First-principles data

Ni3Fe (I4/mmm), using the Ni3Sn cell parameters by PET-OMat-S (machine-learned potential) => second-order elastic constant C44 81.53 GPa, Hill-averaged Poisson ratio 0.250, polycrystalline longitudinal elastic wave velocity vl 4.649 km s⁻¹, transverse sound velocity vt of the polycrystalline aggregate 2.683 km s⁻¹, θD from the mean sound velocity 378.0 K [measured: unstrained Ni3Fe (phase not stated): Debye temperature 400 K (calorimetric, approximate value, specific heat)]
V4Fe2NiPtSn4 (I-4) by MACE-MPA-0 (machine-learned potential) => isotropic shear modulus μ (Hill approximation) 32.24 GPa, VRH Young's modulus 89.32 GPa, second-order elastic constant C11 190.8 GPa, second-order elastic constant C12 102.7 GPa, second-order elastic constant C13 92.99 GPa, second-order elastic constant C33 209.5 GPa
TaCo5Al4 (P4/mmm), at 12 gigapascals by HSE06 => near-Fermi-level density of states (DOS, window half-width ≈ 0.2 eV) 0.164 states/eV per atom
CoIrAl2Cu2 (C2/m) by PBEsol+DMFT (remark: doubtful: the cells may differ in a second way, such as a distortion that only some of them made, so their differences needn't come from the stated change) => highest long-lived on-site d-electron moment in the paramagnetic (PM) phase 0.313 μB, max. d-shell μ_inst 1.392 μB, quasiparticle mass enhancement 1.357
Zn2MgSi2O7 (P-421m) by PBEsol => mean atomic volume 11.9 A^3/atom
LaLiCu2Ni2 (P-3m1), (10-10) plane strained biaxially by +1% by N12 => mean atomic volume 15.5 A^3/atom
NbCo4Al3 (I4/mmm), (001) plane strained biaxially by -2% by PBEsol => near-Fermi-level density of states (DOS, window half-width ≈ 0.2 eV) 0.773 states/eV per atom, strain energy per atom 10.45 meV/atom, average in-plane stress (tensile positive) 1.084 GPa
wolframite-type zinc tungstate, (010) plane strained biaxially by +2% by PBEsol => average electron effective mass 1.75 m₀
VCu3 (P63/mmc) by SevenNet-0 (machine-learned potential) => isotropic shear modulus μ (Hill approximation) 54.23 GPa, VRH Young's modulus 145.6 GPa, Hill-averaged Poisson ratio 0.342, polycrystalline longitudinal elastic wave velocity vl 5.221 km s⁻¹, transverse sound velocity vt of the polycrystalline aggregate 2.559 km s⁻¹, θD from the mean sound velocity 372.6 K
MgSn2Se2Te (Fmm2) by r2SCAN => average electron effective mass 0.20 m₀
W4AuGeC2 (P-6m2) by HSE06 (remark: without LO-TO splitting) => maximum zone-center phonon frequency (no LO-TO splitting) 659 cm⁻¹
uranium trioxide (P6/mmm) by PBEsol => k at 193 nm 2.016
Ti2Al2C3 (C2/m) by LDA (remark: doubtful: it includes the strain energy of another functional's geometry) => formation enthalpy -0.35 eV atom⁻¹
MnFe2MgN (P4/mmm) by sX-LDA => magnetization M 2.06 μB per atom
Sr2PtI (P21/m) by vdW-DF2 (remark: doubtful: it includes the strain energy of another functional's geometry) => formation enthalpy -1.49 eV atom⁻¹
Sn3SiS4Se4 (P2/m) by rev-vdW-DF2 => harmonic average of the effective mass of holes over crystal directions 0.605 m₀
Ag3AsS4 (Pmn21), +6.75% shear strain between [100] and [010] by PET-MAD-S 1.6+D3(BJ) (machine-learned potential) => strain energy per atom 3.260 meV/atom, shearing stress (τ) 0.696 GPa
MgPd2Zn (P4/mmm), P4/mmm ordering, 33% unlike pairs by PBEsol (remark: doubtful: the k-mesh, or the interpolation on it, may be too coarse) => near-Fermi-level density of states (DOS, window half-width ≈ 0.4 eV) 0.345 states/eV per atom
HgPb2SnTe4 (P2/m) by r2SCAN => formation enthalpy -0.31 eV atom⁻¹
La4Ru4AlGa (C2) by r2SCAN => near-Fermi-level density of states (DOS, window half-width ≈ 0.2 eV) 0.456 states/eV per atom
H4CdO2F2 (C2/m) by rev-vdW-DF2 => formation enthalpy -1.45 eV atom⁻¹
lutetium(III) telluride (R-3m) by r2SCAN => average electron effective mass 0.37 m₀
NaSbSe2 (R-3m) by PBEsol => density 4.953 g/cm^3, average nearest-neighbour interatomic distance 2.907 Å, a-axis lattice constant 4.089 Å, c 21.02 Å, mean distance d_avg of the 6 nearest atoms from the Na site 3.011 Å [measured: NaSbSe2 (β, NaCl type, high-temperature modification, Fm-3m): density 4.73 g/cm³ (X-ray density)]
Sr2ScTaO6 (P4/mmm) by SevenNet-0+D3(BJ) (machine-learned potential) => formation enthalpy -3.27 eV atom⁻¹